First-principles data

Within r2SCAN, AgCrSe2 (silver chromium diselenide) (R-3m) is found to have a mean Bader effective charge Q_B of Ag of 0.46 e, a mean Bader effective charge Q_B of Cr of 1.26 e and a mean Bader effective charge Q_B of Se of -0.86 e.
AgZr4S8 (F-43m) was studied in r2SCAN, where its mean Bader effective charge Q_B of Ag equals 0.51 e, its mean Bader effective charge Q_B of Zr equals 2.15 e and its mean Bader effective charge Q_B of S equals -1.14 e.
Within r2SCAN, Mg3As2 (R-3c) is found to have a mean Bader effective charge Q_B of Mg of 1.61 e and a mean Bader effective charge Q_B of As of -2.41 e.
Within r2SCAN, ordered W0.75Mo0.25B (Imm2) is found to have a mean Bader effective charge Q_B of W of 0.82 e, a mean Bader effective charge Q_B of Mo of 0.76 e and a mean Bader effective charge Q_B of B of -0.80 e.
Within r²SCAN+U, Fe2Pt2O7 (Fd-3m) is found to have a mean Bader effective charge Q_B of Fe of 1.93 e, a mean Bader effective charge Q_B of Pt of 1.64 e and a mean Bader effective charge Q_B of O of -1.02 e.
Within r²SCAN+rVV10, CsPdHCl6 (P-1) is found to have a mean Bader effective charge Q_B of Cs of 0.89 e, a mean Bader effective charge Q_B of Pd of 1.05 e, a mean Bader effective charge Q_B of H of 0.43 e and a mean Bader effective charge Q_B of Cl of -0.39 e.
Within r2SCAN, MgRh6Bi4 (P-6m2) is found to have a mean Bader effective charge Q_B of Mg of 1.54 e, a mean Bader effective charge Q_B of Rh of -0.44 e and a mean Bader effective charge Q_B of Bi of 0.28 e.
Ni2S (C2/c) was studied in r2SCAN, where its mean Bader effective charge Q_B of Ni equals 0.34 e and its mean Bader effective charge Q_B of S equals -0.67 e.
Within r²SCAN+rVV10, Ba4Se3 (R-3m) is found to have a mean Bader effective charge Q_B of Ba of 1.24 e and a mean Bader effective charge Q_B of Se of -1.48 e.
Cs3KMn2Br9 (P-3m1) was studied in r²SCAN+U+rVV10, where its mean Bader effective charge Q_B of Cs equals 0.87 e, its mean Bader effective charge Q_B of K equals 0.81 e, its mean Bader effective charge Q_B of Mn equals 1.40 e and its mean Bader effective charge Q_B of Br equals -0.69 e.
Within r2SCAN, antiperovskite Fe3AgN is found to have a mean Bader effective charge Q_B of Fe of 0.69 e, a mean Bader effective charge Q_B of Ag of -0.50 e and a mean Bader effective charge Q_B of N of -1.58 e.
ZnSeBr (P2/m) was studied in r²SCAN+rVV10, where its mean Bader effective charge Q_B of Zn equals 0.90 e, its mean Bader effective charge Q_B of Se equals -0.35 e and its mean Bader effective charge Q_B of Br equals -0.55 e.
K3CuSn4 (Pmmn) was studied in r2SCAN, where its mean Bader effective charge Q_B of K equals 0.77 e, its mean Bader effective charge Q_B of Cu equals -0.34 e and its mean Bader effective charge Q_B of Sn equals -0.50 e.
Within r²SCAN+rVV10, Na2USe3 (C2/m) is found to have a mean Bader effective charge Q_B of Na of 0.86 e, a mean Bader effective charge Q_B of U of 1.97 e and a mean Bader effective charge Q_B of Se of -1.23 e.
Within r²SCAN+rVV10, RbAuP (Cmce) is found to have a mean Bader effective charge Q_B of Rb of 0.79 e, a mean Bader effective charge Q_B of Au of -0.39 e and a mean Bader effective charge Q_B of P of -0.39 e.
Within r²SCAN+rVV10, Tl5CeSe4 (C2/m) is found to have a mean Bader effective charge Q_B of Tl of 0.46 e, a mean Bader effective charge Q_B of Ce of 1.80 e and a mean Bader effective charge Q_B of Se of -1.02 e.